Computed values

single V atom on freestanding 1T-TiS₂ monolayer with one S vacancy in the top S layer / RPBE on r2SCAN+rVV10 geometries (remark: the same calculation in r2SCAN+rVV10 missed its lab check) / transition-state energy relative to the isolated atom, for passage through the sheet: -2.71 eV / energy of the penetration transition state referenced to the adatom on the pristine sheet: 1.70 eV